DFT results

AlB2-type TaB2 [P6/mmm]; SCAN; DOS near E$_F$ (about ±0.2 eV) 0.313 states/eV per atom; ⟨v$_F$⟩ 9.316 10⁵ m/s
BeSiN2 [P-6m2]; PBE; DOS near E$_F$ (about ±0.2 eV) 0.104 states/eV per atom
MgZrInC [P$\bar{6}$m2, No. 187]; LAK; DOS near E$_F$ (about ±0.2 eV) 0.281 states/eV per atom
Ru$_2$Rh [C2/c, No. 15], under uniaxial strain of -2.4% in the [001] direction; r2SCAN; DOS near E$_F$ (about ±0.2 eV) 0.840 states/eV per atom; strain energy 10.78 meV/atom; tension-positive uniaxial stress -10.45 GPa
TaAlCo$_4$ [F$\bar{4}$3m, No. 216]; PBE; DOS near E$_F$ (about ±0.2 eV) 1.277 states/eV per atom; spin polarisation near the Fermi level -3.00 %; highest spin moment of any atom 0.193 μB
Sr$_2$ZrRuO$_6$ [I4/m, No. 87], under uniaxial strain of -2% in the [001] direction; PBE; DOS near E$_F$ (about ±0.2 eV) 0.266 states/eV per atom; spin polarisation near the Fermi level -97.72 %; highest spin moment of any atom 1.407 μB; strain energy 5.064 meV/atom; tension-positive uniaxial stress -6.157 GPa
NiSn$_4$ [Ccce, No. 68]; PBEsol; DOS near E$_F$ (about ±0.2 eV) 0.373 states/eV per atom
Fe$_3$WSb$_4$ [P2/m, No. 10]; SCAN; DOS near E$_F$ (about ±0.2 eV) 0.552 states/eV per atom; spin polarisation near the Fermi level -24.25 %; highest spin moment of any atom 2.425 μB
NbWCo$_6$ [P$\bar{6}$m2, No. 187]; r²SCAN+rVV10; DOS near E$_F$ (about ±0.2 eV) 0.894 states/eV per atom
CuAl$_3$ [Pm$\bar{3}$m, No. 221]; PBEsol; DOS near E$_F$ (about ±0.2 eV) 0.352 states/eV per atom; G$_{Hill}$ 39.45 GPa; E$_{VRH}$ 104.6 GPa; relative energy vs. the P$\bar{3}$m1 polymorph -9.08 meV/atom; ν$_H$ 0.326; aggregate compressional wave velocity V$_P$ 6.133 km/s
NaZn2In2 [I4/mmm]; PBEsol; DOS near E$_F$ (about ±0.2 eV) 0.326 states/eV per atom
Cr3FeSi4 [R3], +3.6% biaxial strain in the (0001) plane; RPBE; DOS near E$_F$ (about ±0.2 eV) 0.783 states/eV per atom; spin polarisation near the Fermi level -5.35 %; highest spin moment of any atom 0.978 μB